| compound | theory | remark | result |
|---|---|---|---|
| AlAs (110)/Cu₂S (101) junction, lattice match 2 | r2SCAN+rVV10 | - | work of separation 1.13 J/m²; shortest distance across 2.31 Å; interface dipole 0.256 eV |
| Ba₃In₂O₆ (001)/PbTe (100) junction | r2SCAN+rVV10 | - | work of separation 0.511 J/m²; shortest distance across 2.42 Å; interface dipole -1.58 eV |
| HfO₂ (010) (Pbca)/cubic ZrO₂ (110) junction, lattice match 2 | r2SCAN+rVV10 | - | work of separation 2.16 J/m²; shortest distance across 1.97 Å; interface dipole 2.31 eV |
| Ag (111)–CaF₂ (111) (fluorite type) interface | r2SCAN+rVV10 | this method failed a lab check: a work of adhesion's change between two substrates | work of separation 0.400 J/m²; work of adhesion (at most twice the metal's surface energy) 0.402 J/m²; contact angle 132 degrees |